Simulation summary

Crystal & Symmetry & Functional & Density of states within about 0.4 eV of the Fermi energy [states/eV per atom] & Spin polarisation of the electronic states near the Fermi level [%] & Maximum atom-resolved spin moment [μ_B] \\
\hline
Nb2MnAu9 & P4/mmm & HSE06 & 0.419 & -14.12 & 4.692 \\